Simulation summary

Calculations on a Zn atom (with a share of the trapped electrons; neighbours O at 1.94, 1.94 and 2.03 Å; nearest metal Ga at 2.36 Å; 5.75 Å from the defect) at interstitial H (charge -1; as a hydroxyl; nearest metals Ga at 2.4 Å, Zn at 2.5 Å, Zn at 2.5 Å, Ga at 2.8 Å and Ga at 3.0 Å) in amorphous GaZnO_x (Ga/Zn = 1/1) with DFT (r2SCAN) (remark: such values missed their lab check; a learned potential made the glass; metals trap two of the electrons) yield a ⁶⁷Zn quadrupole coupling constant (C_Q) of 15.9 MHz and an EFG tensor asymmetry of 0.51.
Calculations on a Zn atom (bonded to 5 O at 2.01 to 2.16 Å) in amorphous InZnO_x (In/Zn = 1/5) (quenched structure 4, no defects) with HSE06 on r2SCAN geometries (remark: such values missed their lab check; a learned potential made the glass) yield a ⁶⁷Zn quadrupole coupling constant (C_Q) of 20.2 MHz.
With LAK on r2SCAN geometries, we obtain for a Zn atom (bonded to 4 O; 3.22 Å from the defect) at an O vacancy (charge 0; the missing O was bonded to 1 Ga and 2 Zn; nearest metals Zn at 1.6 Å, Zn at 1.6 Å, Ga at 2.4 Å, Zn at 2.7 Å and Zn at 2.8 Å) in amorphous Ga-Zn oxide (Ga:Zn = 1:5) (remark: such values missed their lab check; a learned potential made the glass; the sign means little, as η is near 1) a ⁶⁷Zn quadrupole coupling constant (C_Q) of 8.8 MHz.
Calculations on a Zn atom (bonded to 4 O; 3.80 Å from the defect) (the lower in coupling of 2 such) at an O vacancy holding one H (charge +1; as H on metal; the missing O was bonded to 2 In and 2 Zn; nearest metals Zn at 1.9 Å, In at 2.0 Å, Zn at 2.3 Å, In at 2.4 Å and Zn at 3.3 Å) in amorphous InZnO_x (In/Zn = 1/2) with HSE06 on r2SCAN geometries (remark: such values missed their lab check; a learned potential made the glass) yield a ⁶⁷Zn quadrupole coupling constant (C_Q) of 25.5 MHz.
With LAK on r2SCAN geometries, we obtain for a Zn atom (neighbours O at 1.89, 2.04 and 2.06 Å; H at 1.66 Å; nearest metal Zn at 2.68 Å; 1.66 Å from the defect) at an O vacancy holding one H (charge +1; as H on metal; the missing O was bonded to 4 Zn; nearest metals Zn at 2.0 Å, Zn at 2.0 Å, Zn at 2.9 Å, Zn at 2.9 Å and Zn at 3.3 Å) in amorphous phase of In-Ga-Zn-O with 1:3:6 cation stoichiometry (remark: such values missed their lab check; a learned potential made the glass; the sign means little, as η is near 1) a ⁶⁷Zn quadrupole coupling constant (C_Q) of 17.9 MHz and an EFG tensor asymmetry of 0.95.